First-principles data

Formula; Space group; Case; Method; Remark; E_f [eV]
Hf2Sn2S3Se5; Pm; neutral Se vacancy (site 4 of 5), 24-atom cell, from the pure elements; PET-OMat-S+D3(BJ) (machine-learned potential); -; 1.98
AlGa2N3; Cm; neutral point defect V_N (site 6 of 6), 36-atom host supercell, chemical potentials taken from the elemental phases; r²SCAN+D4; doubtful: it includes the strain energy of another functional's geometry; 5.46
AlGaSb2; R3m; neutral point defect Sb_Ga, 28-atom host supercell, chemical potentials taken from the elemental phases; optB88-vdW; doubtful: it includes the strain energy of another functional's geometry; 2.19
MgY2Ge2; P4/mbm; neutral Mg vacancy, 30-atom cell, from the pure elements; PBEsol; -; 1.99
Ge; I4_1/amd; neutral point defect O_i, referenced to the elemental phases, 32 atoms per supercell, biaxial ε∥ = +0.5% in (001); PBEsol; -; -1.31
chalcopyrite As2MgSi; -; neutral point defect V_As, 32-atom host supercell, chemical potentials taken from the elemental phases; SCAN; doubtful: it includes the strain energy of another functional's geometry; 3.15
Pb2SeTe; R-3m; neutral Te-on-Pb antisite (next to 3 Se and 3 Te), 32-atom cell, from the pure elements; PBE; -; 1.93
AgAu7; Fm-3m; neutral point defect V_Au (next to 12 Au), Ag-rich case, periodic cell with 32 atoms; PBE; -; 0.46